First-principles data

We ran DD-RSH-CAM on interstitial Co in ceria (CeO2) in Fm-3m and found that its closest cobalt–oxygen distance, charge state +5 is 1.89 Å, its closest cobalt–oxygen distance, charge state +4 is 2.04 Å, its closest cobalt–oxygen distance, charge state +2 is 2.26 Å and its closest cobalt–oxygen distance, charge state +1 is 2.20 Å.

When cobalt at the silicon position (Co_Si) in zircon (ZrSiO4) is calculated with DD-RSH-CAM (remark: this charge state isn't settled), the closest cobalt–oxygen distance, charge state -2 is 1.88 Å, the off-center displacement of Co (charge state -2) is 0.00 Å, the closest cobalt–oxygen distance, charge state -3 is 1.88 Å and the off-center displacement of Co (charge state -3) is 0.01 Å.